Calculations on In2GaSbAs2 (Cm, monoclinic) with DFT (PBE) (remark: doubtful: it includes the strain energy of another functional's geometry) yield a formation energy from the elements of -0.20 eV per atom.
With PW91, we obtain for C3Si5 (P3m1, trigonal) (remark: doubtful: it includes the strain energy of another functional's geometry) a formation energy from the elements of 0.24 eV per atom.
With MACE-MPA-0 (machine-learned potential), we obtain for AgCu4NiSn2 (Pm) a formation energy from the elements of 0.01 eV per atom.
Calculations on Ta2O5 (Pmm2, orthorhombic) with DFT (r2SCAN) (remark: doubtful: it includes the strain energy of another functional's geometry) yield a formation energy from the elements of -3.05 eV per atom. In experiments on Ta2O5 (phase not stated), the formation enthalpy is -2099.6 kJ/mol.
With SevenNet-l3i5 (machine-learned potential), we obtain for SrCu2O2 (I4_1/amd, tetragonal) a formation energy from the elements of -1.39 eV per atom.
With PET-OMat-S (machine-learned potential), we obtain for Cu4SnN4 (P-43m, cubic) a formation energy from the elements of 0.70 eV per atom.
Calculations on LaLuTi2O6 (P4/mmm) with MACE-MPA-0 (machine-learned potential) yield a formation energy from the elements of -3.17 eV per atom.
Calculations on CdBe4STe4 (Imm2) with DFT (PBE) yield a formation energy from the elements of -0.45 eV per atom.
With PET-OMAD-S (machine-learned potential), we obtain for Li2AgPb (F-43m) a formation energy from the elements of -0.28 eV per atom.
Calculations on InB2P3 (R3, rhombohedral) with DFT (PBEsol) (remark: doubtful: it includes the strain energy of another functional's geometry) yield a formation energy from the elements of 0.04 eV per atom.
Calculations on HfTa2Nb2C5 (R-3m, rhombohedral) with WC (remark: doubtful: it includes the strain energy of another functional's geometry) yield a formation energy from the elements of -0.79 eV per atom.
Calculations on Fe5SiC (Cmcm, orthorhombic) with DFT (PBE) yield a formation energy from the elements of -0.16 eV per atom.
With MACE-MPA-0 (machine-learned potential), we obtain for SrCo2As2 (I4/mmm) a formation energy from the elements of -0.62 eV per atom.
Calculations on TiZr2HfSi4 (Pmm2) with DFT (r2SCAN) (remark: doubtful: it includes the strain energy of another functional's geometry) yield a formation energy from the elements of -0.52 eV per atom.
With PET-OMAD-S (machine-learned potential), we obtain for Rb2Au2Zr2PN3 (Fmm2) a formation energy from the elements of -0.54 eV per atom.
With revPBE, we obtain for PbCdTe2 (R-3m, rhombohedral) a formation energy from the elements of -0.36 eV per atom.
Calculations on ordered Ca0.5Sr0.5TiO3 (Pmm2, orthorhombic) with DFT (PBE) (remark: doubtful) yield a formation energy from the elements of -3.12 eV per atom.
Calculations on Zr8C3N5 (C2/m, monoclinic) (C2/m atomic arrangement with 46% mixed pairs) with WC (remark: doubtful: it includes the strain energy of another functional's geometry) yield a formation energy from the elements of -1.78 eV per atom.
Calculations on CdGa2As2 (Cmmm, orthorhombic) with MS2 (remark: doubtful: it includes the strain energy of another functional's geometry) yield a formation energy from the elements of 0.12 eV per atom.
With RPBE+D3, we obtain for ZnSnO2 (P4mm, tetragonal) (remark: doubtful: it includes the strain energy of another functional's geometry) a formation energy from the elements of -1.07 eV per atom.
With SevenNet-l3i5+D3(BJ) (machine-learned potential), we obtain for HfSnSSe3 (P3m1) a formation energy from the elements of -0.94 eV per atom.
Calculations on Ca4PdO6 (R-3c) with DFT (r2SCAN) yield a formation energy from the elements of -2.57 eV per atom.
Calculations on TaWCo6 (P-6m2, hexagonal) (in the ferromagnetic phase) with DFT (PBEsol) (remark: doubtful) yield a formation energy from the elements of -0.21 eV per atom.
With DFT (PBE), we obtain for ordered GeS0.5Se0.5 (R-3m, rhombohedral) a formation energy from the elements of -0.21 eV per atom.